Calculated properties

| formula | space group | system | method | remark | final-state energy EFS for CH4 dissociation onto adjacent sites, with this calculation's XC functional [eV] |
|---|---|---|---|---|---|
| monoclinic AlNbO4 | C2/m | (001) surface | r²SCAN | on (001), C next to Al, H to O | 0.96 |